First-principles data

1. TlTa2Se4 in Imm2: DFT (r2SCAN) calculated band gap Eg 0.00 eV
2. tetragonal NaSn in P4/mmm: DFT-PBEsol density 4.66 g/cm3, N(EF) 0.41 per eV per atom
3. tetragonal CuBTe2 in I-42d: r2SCAN+rVV10 density 6.40 g/cm3, signed distance to the hull of all other phases (positive above) 138 meV per atom, energy of cohesion 3.76 eV per atom
4. Zr(SeO3)2 in P-3, window: 700 1400: DFT (r2SCAN) phonon frequency ω of the strongest Raman-active mode with 700 < ω < 1400 cm⁻¹ 714 cm⁻¹, scattering efficiency S of the strongest band at Raman shifts from 700 to 1400 cm⁻¹ 623.3 10⁻⁹ per cm and steradian, combined scattering efficiency of all Raman peaks from 700 to 1400 cm⁻¹ (longitudinal optical phonons omitted) 736.4 10⁻⁹ per cm and steradian, integrated intensity of the strongest Raman peak between 700 and 1400 cm⁻¹ relative to the total above 50 cm⁻¹ (LO modes excluded) 41 %, highest zone-centre vibrational wavenumber excluding the longitudinal-optical (LO) shift 943 cm⁻¹
5. M-fergusonite lutetium niobate: r2SCAN+rVV10 formation enthalpy -3.48 eV per atom
6. monoclinic SrBiAlO4 in Cm: DFT (r2SCAN) total magnetic moment per atom 0.00 Bohr magnetons per atom
7. hexagonal Pb3HfSiSe7 in P6_3: DFT (r2SCAN) calculated band gap Eg 0.74 eV
8. orthorhombic BaZn5 in Cmcm: DFT (r2SCAN) electrical resistivity of a square nanowire 8 nm wide at 300 K (r2SCAN) 39.8 uOhm cm